Calculated properties

SrAlIrO6 in P312 / r2SCAN / sizes of spin moments (with spin-orbit coupling, Ir): 0.62 μB
Ca2Ag7 in Cmcm / r2SCAN / shear modulus: 26.3 GPa / Young's modulus: 70.4 GPa / Poisson ratio: 0.34 / density: 7.53 g/cm³ / hydrostatic bulk modulus: 71.4 GPa / universal anisotropy index: 0.08
Rh4IrPd in P4/mmm / r2SCAN / elastic constant (C11): 499 GPa / elastic constant (C12): 138 GPa / elastic constant (C13): 204 GPa / elastic constant (C33): 401 GPa / elastic constant (C44): 165 GPa / elastic constant (C66): 116 GPa
Zr2Rh2BiSb in Pm / r2SCAN / electrons per atom (filled shells, Bi 6p): 3.6 / band centre from the valence band top (filled shells, Bi 6p): -3.15 eV / electrons per atom (filled shells, Sb 5s): 1.5 / band centre from the valence band top (filled shells, Sb 5s): -9.97 eV / electrons per atom (filled shells, Sb 5p): 3.6 / band centre from the valence band top (filled shells, Sb 5p): -3.31 eV
Fr2PuO4 in I4/mmm / HSE06 / theoretical band gap: 2.27 eV
CsRbMgPb in P21/m / HSE06 / theoretical band gap: 0.30 eV
Y6Ag2N in P21/c / r2SCAN / volume: 25.0 Å³/atom
ordered GeTe0.5Se0.5 in Pm / r2SCAN+rVV10 / sunlight absorbed by an opaque piece: 40 % / daylight through a 10 nm film: 11 % / width of hyperbolic range: 0.00 eV / mean interband ε2 from 800 to 2500 nm: 20
Cs2VCl4 in I4/mmm / r2SCAN+U+rVV10 / electron density of states mass: 3.6 m_e / effective density of conduction states at 300 K: 1.7e+20 per cm³ / distance to the next conduction band of its spin: 0.23 eV / hole mass: 26 m_e / hole density of states mass: 21 m_e / effective density of valence states at 300 K: 2.4e+21 per cm³
ScHf6Zr in Amm2 / r2SCAN / plasma frequency: 3.59 eV / rms Fermi velocity: 4.32 ×10⁵ m/s / resistivity times mean free path: 17.0 ×10⁻¹⁶ Ω m² / lowest plasma frequency: 3.43 eV / highest plasma frequency: 3.68 eV / resistivity times mean free path along best axis: 16.8 ×10⁻¹⁶ Ω m²
Ca2ZnIn3 in Pmm2 / r2SCAN / interband ε2 (0.5 eV): 30 / interband ε2 (0.75 eV): 13 / interband ε2 (1 eV): 6.3 / interband ε2 (1.25 eV): 8.3 / interband ε2 (1.5 eV): 25 / interband ε2 (2 eV): 22
KPb2Cl5 (potassium lead chloride) in P21/c / r2SCAN+rVV10 / electrons per atom (filled shells, K 3p): 6.0 / band centre from the valence band top (filled shells, K 3p): -11.90 eV / electrons per atom (filled shells, Pb 6s): 2.0 / band centre from the valence band top (filled shells, Pb 6s): -5.88 eV / electrons per atom (filled shells, Pb 6p): 1.2 / electrons per atom (filled shells, Cl 3p): 5.5